SnGe2Se2Te [P3m1], (11-20) slab, 4.1-Å-thick slab; PBE; ionization potential (IP): 4.90 eV
Co2NiCu3 [P-3m1], Pd substituting for Co, 12.5% Pd; PBE; D(E) averaged from about 0.4 eV below to about 0.4 eV above EF: 0.882 states/eV per atom; near-EF spin polarization: -59.07 %; net spin magnetization integrated over the cell: 14.38 Bohr magnetons; maximum spin magnetic moment on a single atom: 1.701 Bohr magnetons
WMoS4 [P-6m2], Sb_Mo, doped with 25% antimony and biaxially strained by +2.25% in the (0001) plane; r2SCAN; maximum spin magnetic moment on a single atom: 0.209 Bohr magnetons
Ba2SnTiO6 [Fm-3m], Hf_Sn, sublattice concentration 1/4; WC (remark: doubtful: it includes the strain energy of another functional's geometry); substitution energy: -5.51 eV